DFT results

- TlPdH$_{2}$F$_{8}$ (P$\bar{1}$, no. 2): r2SCAN+rVV10 hole DOS mass m$_{dh}$ 13 m0, effective density of states for holes at T = 300 K 1.2e+21 per cm³, E(VB) − E(VB−1) in the spin channel of the valence-band maximum 0.47 eV
- CoSBr (Pmmn, no. 59): r2SCAN+rVV10 hole DOS mass m$_{dh}$ 1.6 m0, effective density of states for holes at T = 300 K 4.9e+19 per cm³, splitting of the top two valence bands 0.21 eV
- terbium uranium selenide TbUSe4 (C2/m, no. 12): r2SCAN+rVV10 hole DOS mass m$_{dh}$ 1.9 m0, effective density of states for holes at T = 300 K 6.5e+19 per cm³, E(VB) − E(VB−1) in the spin channel of the valence-band maximum 0.09 eV
- GaSe2 (P-1): r2SCAN+rVV10 hole DOS mass m$_{dh}$ 4.0 m0, effective density of states for holes at T = 300 K 2e+20 per cm³, splitting of the top two valence bands 1.09 eV
- InSbF$_{4}$ (P2$_{1}$/c, no. 14): r2SCAN+rVV10 hole DOS mass m$_{dh}$ 3.6 m0, effective density of states for holes at T = 300 K 1.7e+20 per cm³, splitting of the top two valence bands 0.03 eV
- Nb$_{3}$I$_{7}$Br (Cm, no. 8): r2SCAN+rVV10 hole DOS mass m$_{dh}$ 3.9 m0, effective density of states for holes at T = 300 K 1.9e+20 per cm³, E(VB) − E(VB−1) in the spin channel of the valence-band maximum 0.65 eV
- Au$_{2}$F$_{5}$ (gold fluoride) (C2/c, no. 15): DFT-r2SCAN hole DOS mass m$_{dh}$ 3.0 m0, effective density of states for holes at T = 300 K 1.3e+20 per cm³, E(VB) − E(VB−1) in the spin channel of the valence-band maximum 0.11 eV
- PuSBr (Pmmn): r2SCAN+rVV10 hole DOS mass m$_{dh}$ 25 m0, effective density of states for holes at T = 300 K 3.2e+21 per cm³, E(VB) − E(VB−1) in the spin channel of the valence-band maximum 0.00 eV
- CdSbI (P2$_{1}$/m, no. 11): r2SCAN+rVV10 hole DOS mass m$_{dh}$ 1.2 m0, effective density of states for holes at T = 300 K 3.2e+19 per cm³, splitting of the top two valence bands 0.90 eV
- TiIBr (Pmn21): r2SCAN+U+rVV10 hole DOS mass m$_{dh}$ 7.5 m0, effective density of states for holes at T = 300 K 5.1e+20 per cm³, E(VB) − E(VB−1) in the spin channel of the valence-band maximum 0.01 eV
- TmAlS3 (Ama2): r2SCAN+rVV10 hole DOS mass m$_{dh}$ 3.5 m0, effective density of states for holes at T = 300 K 1.7e+20 per cm³, splitting of the top two valence bands 0.03 eV
- YPSe$_{3}$S (P$\bar{1}$, no. 2): r2SCAN+rVV10 hole DOS mass m$_{dh}$ 4.6 m0, effective density of states for holes at T = 300 K 2.5e+20 per cm³, splitting of the top two valence bands 0.23 eV